{"formula": "HCOO(ads) on PF3-precovered Ru(0001) with a PF3 areal density of 2.9 × 10^14 cm⁻²", "case": "1.02 nm² cell", "xc": "rev-vdW-DF2", "shortest O–Ru bond length between adsorbate and surface [Å]": 2.10, "intra-adsorbate O–C bond length [Å]": 1.27, "intra-adsorbate C–H bond length [Å]": 1.10}
{"formula": "monoclinic HfO2", "sg": "P21/c", "case": "S on O's site next to S on O's site, in its lowest form at each charge", "xc": "r2SCAN meta-GGA", "remark": "one charge would lose its carrier to a band; not checked against measurements", "(0/1−) acceptor level above the valence band [eV]": 4.65, "pressure coefficient of the energy separation from the VBM up to the (0/-1) level [meV/GPa]": 28, "∂(E_CBM − ε(0/-1))/∂P [meV/GPa]": -22}
{"formula": "OH-covered a-SiO2 with 4.1 OH nm⁻²", "case": "reaction O-H* + O-V(NMe2)3* → (O)2V(NMe2)2* + HNMe2 (later ligand exchange; following O-H* + V(NMe2)4 → O-V(NMe2)3* + HNMe2; the grafted V is bonded to one O of the surface), 1.45 nm² cell", "xc": "transition-state theory on ωB97M-V//r2SCAN+rVV10 with a CCSD(T) cluster correction", "remark": "r2SCAN+rVV10 missed its lab check on barriers; a higher saddle may lie on the way; one patch of a glass that a learned potential made; the products lie above the transition state", "base-10 logarithm of the barrier-crossing rate constant in s⁻¹ at 100 °C": 4.7, "base-10 logarithm of the barrier-crossing rate constant in s⁻¹ at 200 °C": 6.3, "base-10 logarithm of the barrier-crossing rate constant in s⁻¹ at 300 °C": 7.4, "base-10 logarithm of the barrier-crossing rate constant in s⁻¹ at 400 °C": 8.1}
{"formula": "amorphous InGaZnO_x (In/Ga/Zn molar ratio 4/2/3)", "case": "Zn atom (neighbours O at 1.90, 2.07 and 2.08 Å; H at 1.57 Å; nearest metal In at 3.07 Å; 1.57 Å from the defect) at an O vacancy holding one H (charge -1; as H on metal; the missing O was bonded to 3 In and 1 Zn; nearest metals In at 2.0 Å, In at 2.0 Å, Zn at 2.3 Å, In at 2.7 Å and Zn at 3.2 Å)", "xc": "r2SCAN meta-GGA", "remark": "such values missed their lab check; a learned potential made the glass; it may ionize in a larger cell; metals trap two of the electrons, and in HSE06 such forms are almost never as stable as charge +1; the sign means little, as η is near 1", "C_Q (e²qQ/h) of ⁶⁷Zn [MHz]": 31.9, "η_Q": 0.91}
{"formula": "amorphous InGaO_x (In/Ga = 2/1)", "case": "In atom (bonded to 5 O and 1 H; to 5 O without the defect; 2.08 Å from the defect) at an O vacancy holding one H (charge +1; as H on metal; the missing O was bonded to 2 In and 1 Ga; nearest metals Ga at 1.9 Å, In at 2.1 Å, In at 2.7 Å, In at 3.3 Å and In at 3.5 Å)", "xc": "r2SCAN meta-GGA", "remark": "not checked against measurements; a learned potential made the glass; without the cell's charged background, about 0.2 eV higher per unit of positive charge; with the core hole its sign may differ", "initial-state ΔBE(In 1s) vs. the In mean in the defect-free film [eV]": 0.72, "initial-state indium 1s core-electron binding energy minus that of the same atom without the defect [eV]": 0.59}
{"formula": "bare θ-TaN(0001), ending in Ta", "case": "ordered monolayer of the carboxylic acid C7H6O2 (R-COOH → RCOO* + ½ H2, R = phenyl), 4.48 molecules per nm², 2 per cell", "xc": "rev-vdW-DF2", "remark": "this kind of calculation missed its lab check; such changes were mostly too negative; a carboxylate has bent over, and binds through its carbon too; a packing with broken molecules is lower, so the layer may not last", "work function change upon coating [eV]": -1.67}
{"formula": "N vacancy with added OH near the interface of Si3N4 on the polar faces of GaN", "case": "1.4 Å into the GaN from interface 1, the Ga face, (0001), of GaN against Si3N4", "xc": "HSE06 hybrid DFT", "remark": "one site in one model; the passivant doesn't stay bonded at the defect", "total spin magnetic moment (q = +2) [μ_B]": 0.00}
{"formula": "silicon nitride wet-etch step in which H2O cleaves the Si-N bond of the model cluster SiF3-NHSiH3 in aqueous solution", "case": "1 further explicit water, in pure water, associative path", "xc": "PBE0-D3(BJ)/SMD//B3LYP-D4", "remark": "this method missed its lab check", "ΔG of the reactant complex vs. separated reactants (25 °C) [kJ mol⁻¹]": 14.9, "ΔG_TS1 relative to the sum of the isolated reactants (Si–O bond making, T = 25 °C) [kJ mol⁻¹]": 21.4, "Gibbs free energy of the first intermediate (adduct) relative to the separated reactants at 25 °C [kJ mol⁻¹]": 13.9, "Gibbs free energy of TS2 (2 H transfers) relative to the separated reactants at 25 °C [kJ mol⁻¹]": 55.7, "G_rel of intermediate 2 (adduct, 25 °C, reference: reactants at infinite separation) [kJ mol⁻¹]": -18.3, "ΔG_PC relative to isolated reactants (T = 25 °C) [kJ mol⁻¹]": -39.5}
{"formula": "ferroelectric LiNbO3", "sg": "R3c", "case": "boron on the lithium site (B_Li)", "xc": "DD-RSH-CAM", "remark": "a less sure level", "(1+/0) donor level below the conduction band [eV]": 0.18}
{"formula": "ZrI4* + AlI3* → AlI4* + ZrI3* over Al-terminated ZrAl3(110) in the D0_23 structure", "xc": "r2SCAN+rVV10//rev-vdW-DF2", "remark": "the same calculation in rev-vdW-DF2 missed its lab check; the path's real top is probably higher; only an estimate, as no saddle converged; further bonds break past the saddle; the top lies below the separated reactants or products", "activation barrier from reactants adsorbed at infinite separation [eV]": 0.84}
{"formula": "reaction RuCp2* → Ru(Cp)* + (Cp)* on Al-terminated RuAl(100) precovered with 14.9 Al per nm²", "case": "1.61 nm² cell", "xc": "r2SCAN+rVV10//rev-vdW-DF2", "remark": "the same calculation in rev-vdW-DF2 missed its lab check on clean surfaces' barriers; the layer is metastable; DFT didn't follow the whole path; it binds differently on the clean surface; the clean surface's value is doubtful", "transition-state energy relative to that on the clean surface, both referenced to the gas phase [eV]": -2.04}
{"formula": "Mo", "sg": "Im-3m", "case": "randomly placed Ga atoms on Mo sites, 3.0 per 100 lattice sites", "xc": "GGA-PBEsol", "root mean square deviation (RMSD) of atomic positions from the lattice sites [Å]": 0.02, "largest principal strain against the equal-volume perfect lattice in any cell, good to 2 points [%]": 0.1}